## intermediate of the gas-phase silylation Pt(acac)2 + SiH2Cl2 → Pt(SiHCl2)(acac) + Hacac, singlet, whose only reacting bonds are the old Pt-O and the new Pt-Si; Hacac: acetylacetone (enol), acac: acetylacetonate
ωB97X-D3(BJ) results
length of the Pt–O bond that is cleaved in the reaction: 1.99 Å
Mayer bond order (MBO) of the Pt–O bond cleaved during the reaction: 0.95
length of the H–Si bond that is cleaved in the reaction: 2.54 Å
Mayer bond order (MBO) of the H–Si bond cleaved during the reaction: 0.09
Pt-Si internuclear distance for the bond formed in going from reactants to products: 2.27 Å
Mayer bond order (MBO) of the Pt–Si bond created during the reaction: 0.97